Task: estimate the HSE06 hybrid DFT result for a neutral vacancy on the Pd sublattice in Pd2Au5Zn (Pbam) (32-atom cell, from the pure elements) (remark: doubtful: it includes the strain energy of another functional's geometry).
Answer: formation energy 1.43 eV

Task: estimate the PET-MAD-S 1.6 (machine-learned potential) result for a neutral Sn-on-In antisite defect (site 1 of 2) in Ba5In2Sn (Fmmm) (32-atom cell, from the pure elements).
Answer: formation energy -0.81 eV

Task: estimate the r2SCAN+rVV10 result for In substituting for Al (next to 3 Ag, 6 Al and 3 Cu) in Ag2CuAl4 (R3m) (1 in 16).
Answer: density of states within about 0.4 eV of the Fermi level 0.319 states/eV per atom

Task: estimate the GGA-PBEsol result for the (010) surface of HfTi2VO8 (Immm) (9.8 Å film).
Answer: net magnetic moment 0.08 μB per atom

Task: estimate the GGA-PBEsol result for Rb2NaIrCl6 (P-3m1).
Answer: formation energy -1.44 eV per atom

Task: estimate the r2SCAN meta-GGA result for the (100) surface of CaRh2GaGe (I4mm) (4.2 Å film).
Answer: computed band gap 0.00 eV

Q: What does SOGGA give for the (101) surface of CuAl2Se4 (I-42m) (4.8 Å film)?
A: The density of states within about 0.2 eV of the Fermi level is 0.901 states/eV per atom.

Q: What does PET-OMAD-S (machine-learned potential) give for Sc4Zn3Al (R-3m)?
A: The lowest optical phonon at the zone centre (negative if imaginary) is 98.00 cm⁻¹.